{"compound": "InGaZnO4 (amorphous)", "system": "O atom (of a hydroxyl; neighbours Ga at 1.92 Å (which has 4 O), In at 2.21 Å (6 O), Zn at 2.29 Å (5 O); H at 0.982 Å; 0.98 Å from the defect) at interstitial H (charge +1; as a hydroxyl; nearest metals Zn at 2.2 Å, Ga at 2.3 Å, In at 2.4 Å, In at 2.6 Å and Zn at 2.7 Å)", "method": "LAK ΔSCF on r2SCAN geometries", "remark": "a learned potential made the glass; without the cell's charged background, about 0.2 eV higher per unit of positive charge", "O 1s core-level binding energy shift relative to the O average in the defect-free film [eV]": 2.06}
{"compound": "(101) face of alpha-cristobalite SiO2 carrying 4.9 hydroxyls per square nanometre as single silanols", "system": "O atom (in C6H20Hf2N3O3; bonded to H and 2 Hf) of the adsorbed product of the step Hf-O-H* + Hf(NMe2)4 → Hf-O-Hf(NMe2)3* + HNMe2 (earlier: HfCl4 binds at O-H and loses Cl as HCl, then H2O replaces the grafted group's Cl with OH, releasing HCl (three times)), 0.61 nm⁻² coverage", "method": "PBEsol ΔSCF on r2SCAN+rVV10 geometries", "remark": "not checked against measurements; the product may have lower forms", "shift in O 1s core ionisation energy relative to oxygen attached to 2 H in H2O gas [eV]": -2.16}